SiH2I2 adsorbed on Co/Si-terminated CoSi(100) precovered with 0.6 iPr-dad per nm², 1.56 nm² cell, iPr-dad: 1,4-diisopropyl-1,4-diazabutadiene by RPBE//rev-vdW-DF2 (remark: the same calculation in rev-vdW-DF2 missed its lab check on clean surfaces; an adsorbed state may be short-lived; it may split as it lands) -> energy of adsorption (negative = exothermic) -1.12 eV